Computed values

crystal & symmetry & system & theory & result \\
\hline
Cu3Au-type InMg$_3$ & - & - & r²SCAN & bulk modulus B 45 GPa \\
orthorhombic calcium yttrium sulfide (CaY$_2$S$_4$) & Pnma, No. 62 & - & HSE & computed E$_g$ (direct) 2.42 eV \\
tetragonal cerium titanium germanide (CeTiGe) & I4/mmm, No. 139 & - & r²SCAN & ΔE$_f$ -0.72 eV atom⁻¹ \\
orthorhombic niobium molybdenum oxide (NbMoO$_4$) & Cmmm, No. 65 & - & r²SCAN+U+rVV10 & minimum CB to CB+1 separation ΔE$_{min}$ around the CBM 0.73 eV; electron effective mass in the lightest direction 0.45 m_0; electron effective mass in the heaviest direction 4.45 m_0; abs(E$_c$↑ − E$_c$↓) 0.00 eV; vertical energy gap from the conduction band edge to the next band up 0.82 eV; smallest energy separation to the next band among states near the valence band maximum 0.21 eV \\
orthorhombic cesium cadmium telluride (Cs$_2$CdTe$_2$) & Ibam, No. 72 & neutral Te vacancy (VTe) & r²SCAN+rVV10 & change in net spin moment caused by a single vacancy 0.00 Bohr magnetons \\
rhombohedral uranium hafnium zirconium nitride (UHfZr$_2$N$_4$) & R3m, No. 160 & - & r²SCAN & bulk modulus B 247 GPa \\
BiScS3 & Pnma & - & the study of doping limits (r²SCAN+rVV10, against HSE06's band edges) & p-type pinning energy relative to the VBM 0.23 eV; E$_{CBM}$ − E$_{pin}$ for n-type doping 0.17 eV; higher of the two doping limits, each measured into the gap from its band edge 0.23 eV \\
triclinic lanthanum copper cobalt oxide (La$_7$Cu$_{16}$CoO$_{32}$) & P1, No. 1 & - & HSE & magnetic moment 0.21 μB per atom \\
orthorhombic hafnium niobium boride (HfNbB$_2$) & Amm2, No. 38 & - & DFT-LDA & bulk modulus B 248 GPa \\
K2AgVSe4 & Fddd & - & r²SCAN+rVV10 & magnetic moment 0.00 μB per atom \\
In2TeS4 & I4/m & - & G0W0 with spin-orbit coupling & computed band gap 2.71 eV \\
tetragonal thallium manganese chloride (Tl$_2$MnCl$_4$) & I4/mmm, No. 139 & - & HSE & computed E$_g$ (direct) 4.47 eV \\